Simulation summary

* near-interface V_O, amorphous HfO2 on 1L WSe2, layer: amorphous HfO2, distance from interface 2: 1.5 Å, bonded atoms: 3 Hf: TASK (remark: one site in one model; one charge is only metastable; the same calculation in HSE06 missed its lab check) CTL (+1/0) referenced to the VBM of single-layer WSe2 1.89 eV